First-principles data

When Pd5Pt2Ti5 (C2/m) is calculated with r²SCAN, the atomic volume is 15.4 Å³ per atom.
When NiO12P3TiZn (R3c) is calculated with r²SCAN+U, the atomic volume is 11.9 Å³ per atom.
When ClCuSTe (P2_1/c) is calculated with r²SCAN+rVV10, the atomic volume is 23.9 Å³ per atom.
When Ag2In2LaSc2 (R-3m) is calculated with r²SCAN, the atomic volume is 24.3 Å³ per atom.
We ran r²SCAN on KNp3O12Tl4 (Im-3m) and found that its atomic volume is 16.7 Å³ per atom.
When Nb4W3 (R-3m) is calculated with r²SCAN, the atomic volume is 16.9 Å³ per atom.
We ran r²SCAN+U on CuLi2O4Pt (P2/m) and found that its atomic volume is 9.6 Å³ per atom.
We ran r²SCAN+U+rVV10 on Cs2CdCrCl6 (I4/mmm) and found that its atomic volume is 27.4 Å³ per atom.